DFT results

trigonal YPtSbO6 (P-31c) | r²SCAN | rigidity modulus 73 GPa | E-modulus 191 GPa
orthorhombic ordered Ge0.875Si0.125O2 (Fmmm) | r²SCAN | total magnetic moment per atom 0.00 Bohr magnetons per atom
TiNi4Al3 (R-3m) | r²SCAN | total magnetic moment per atom 0.00 Bohr magnetons per atom
MgCdIn4Se4S4 (F-43m) | r2SCAN+rVV10 | enthalpy of formation -0.86 eV per atom
trigonal V2Tc2CoSi (P-3m1) | r²SCAN | bulk modulus K 250 GPa
rhombohedral Cs2Sr2S3 (R-3m) | optB86b-vdW | total magnetic moment per atom 0.00 Bohr magnetons per atom
NaGeNbO5 (P21/c) | r²SCAN | rigidity modulus 45 GPa | E-modulus 114 GPa
orthorhombic Ca4SbSe3 (Immm) | r2SCAN+rVV10 | enthalpy of formation -1.93 eV per atom
monoclinic SbO(PO4) (C2/c), (22-1)-oriented surface | r²SCAN (remark: may be polar) | γ_surf 1.31 J/m²
Ba7Sr6Hg(O2)14 (P1) | HSE06 | calculated E_gap 3.33 eV
Pb3HfO8 (P2) | HSE06 | total magnetic moment per atom 0.00 Bohr magnetons per atom
SrNb3O6 (P-6) | r²SCAN | rigidity modulus 52 GPa | E-modulus 133 GPa
monoclinic K2ZnNiO4 (P2/c) | r²SCAN | rigidity modulus 60 GPa | E-modulus 154 GPa
monoclinic AgPSF2 (P21/c) | r²SCAN | rigidity modulus 11 GPa | E-modulus 30 GPa
SrIn2O4 (Pnma) | the study of doping limits (r2SCAN, against HSE06's band edges) | p-type pinning level E_pin − E_VBM 0.86 eV | n-type pinning energy below the CBM -0.51 eV
Hf10RuSb5 (I422) | r²SCAN | particle elongation (Gibbs–Wulff construction) 1 | flatness of the equilibrium crystal shape 1.02 | proportion of the equilibrium particle surface occupied by the dominant facet type 26 % | weighted surface energy γ̄ (Wulff shape) 1.53 J/m² | E_f of a 5 nm nanoparticle -0.313 eV per atom | Wulff crystal sphericity 0.97
hexagonal YCuSi (P63/mmc) | r²SCAN | mean E_vac for a set of vacancies 2.11 eV
RhZr2Te6 (P-3m1) | r²SCAN | bulk modulus K 25 GPa
triclinic Ni7Ti9O24 (P1) | r2SCAN+U (remark: the magnetic order is undecided) | largest local moment 1.70 Bohr magnetons | Js 0.11 T
trigonal Ba2SrMgSi2O8 (P-3m1) | DD-RSH-CAM with spin-orbit coupling | calculated minimum direct energy gap less the fundamental gap with the dielectric-dependent range-separated hybrid DD-RSH-CAM 0.08 eV
garnet Y3Fe3Sc2O12 | r2SCAN+U | bulk modulus K 159 GPa
trigonal Na2Li2MgB4 (P-3m1) | r2SCAN+rVV10 | volumetric mass density 1.61 g/cm³ | ΔE vs. competing phases 86 meV per atom | E_coh per atom 3.70 eV per atom | electronic DOS g(EF) 0.25 per eV per atom
orthorhombic BaAg (Cmcm) | r2SCAN+rVV10 | volumetric mass density 5.76 g/cm³ | ΔE vs. competing phases 6 meV per atom | E_coh per atom 2.93 eV per atom | electronic DOS g(EF) 0.75 per eV per atom; vs expt.: BaAg (FeB type, Pnma): density = 5.68 g/cm³ (X-ray diffraction)
trigonal Bi2In13Se21 (P-3) | r2SCAN+rVV10 | volume per atom 26.0 Å³ per atom
monoclinic Sc8Se3S4 (001) (C2/m) | r²SCAN | γ_surf 0.63 J/m²
AcCo2Si2 (P4/nmm) | r²SCAN | largest local moment 0.82 Bohr magnetons | Js 0.00 T | absolute spin polarisation at the Fermi level 0.00 % | FM stabilisation energy against the most favourable competing order -8 meV per magnetic atom
monoclinic ordered RuSe1.5S0.5 (P21) | HSE06 | calculated smallest valence-to-conduction band separation at the same k-point 1.73 eV | calculated fundamental gap including spin–orbit effects 1.49 eV | volumetric mass density 7.80 g/cm³ | ΔE vs. competing phases 24 meV per atom
monoclinic AgVF6 (C2/m), compare: structure | RPBE | GGA-RPBE atomic volume 19.78 Å³ per atom | RPBE formation energy -2.317 eV per atom
trigonal BiMgTeI3 (P3m1) | HSE06 | calculated E_gap 2.18 eV
InGaS2 (I4/mcm) | r2SCAN+rVV10 | enthalpy of formation -0.73 eV per atom
trigonal Hf2PtAuAlN (P3m1) | r²SCAN | volume per atom 16.1 Å³ per atom
orthorhombic CoNi9 (010) (Cmcm) | r²SCAN (remark: on the Ni side of (010), next to Ni) | kinetic barrier to dissociative adsorption of H2O gas with the r2SCAN meta-GGA 0.21 eV | H2O dissociation barrier relative to the adsorbed molecule at the r2SCAN level 0.75 eV | r2SCAN transition-state energy for H2O dissociation 0.21 eV | r2SCAN dissociative adsorption energy of H2O (adjacent fragments) -0.79 eV